First-principles data

r²SCAN predicts that Ge3 N4 (P63/m) (structure type β-Si3N4, shear loading on (0001) parallel to [-12-10], other σ_ij = 0) has a d_min(Ge–N) at peak stress (neighbor pairs of the unstrained lattice) of 1.82 Å and a longest Ge-N distance at maximum stress among pairs that are neighbours in the undeformed lattice of 1.90 Å.